Simulation summary

[PBEsol with a finer k-mesh on r2SCAN+rVV10 geometries] orthorhombic (Pca2_1) Hf0.5Zr0.5O2(001) ferroelectric capacitor with W(110) electrodes at zero bias, 8 cation planes thick, ordered alloy, bcc W strained to fit the film, abrupt single-domain model, polarization counted from cubic fluorite, with 1/6 O removed for each outermost cation at its top interface, polarized away from the top interface (remark: not checked against measurements; includes any change in the interface's reconstruction): energy change from the stoichiometric interface (relative to O2 at 0 K, uncorrected) = 4.13 eV per O removed
[RPBE on r2SCAN+rVV10 geometries] zero-bias junction of FE Hf0.5Zr0.5O2(001) (Pca2_1) with Ti-terminated TiN(111) on both sides, 8 cation planes thick, ordered alloy, rock-salt TiN strained to fit the film, abrupt single-domain model, polarization counted from cubic fluorite, with 1/2 O removed for each outermost cation at its top interface, polarized toward the top interface (remark: not checked against measurements; the film became distorted at an interface; the reference film became distorted at an interface; includes any change in the interface's reconstruction): energy change from the stoichiometric interface (relative to O2 at 0 K, uncorrected) = 4.71 eV per O removed
[PBEsol with a finer k-mesh on r2SCAN+rVV10 geometries] orthorhombic (Pca2_1) Hf0.5Zr0.5O2(001) ferroelectric capacitor with Mo(110) electrodes at zero bias, 8 cation planes thick, ordered alloy, bcc Mo strained to fit the film, abrupt single-domain model, polarization counted from cubic fluorite, with 1 O removed for each outermost cation at its top interface, polarized away from the top interface (remark: not checked against measurements; includes any change in the interface's reconstruction): energy change from the stoichiometric interface (relative to O2 at 0 K, uncorrected) = 4.31 eV per O removed